Computed values

Compound  Space group  Method  Density of states within about 0.4 eV of the Fermi level [states/eV per atom]
OsLaSi₃  Fmm2  DFT-LDA  0.367